{"compound": "In2Al2As3P", "space_group": "Pmm2", "method": "r²SCAN+rVV10", "remark": "doubtful: it includes the strain energy of another functional's geometry", "ΔE relative to the Fmm2 configuration [meV/atom]": 0.204}
{"compound": "Mg6As2BiSb", "space_group": "Ama2", "method": "r²SCAN", "remark": "doubtful: it includes the strain energy of another functional's geometry", "ΔE relative to the Fmm2 configuration [meV/atom]": 5.729}
{"compound": "Cs2AgAuI3Cl3", "space_group": "Amm2", "system": "ordering with Amm2 symmetry, 33% of pairs unlike", "method": "GGA-PBE", "remark": "doubtful", "ΔE relative to the Fmm2 configuration [meV/atom]": -5.788}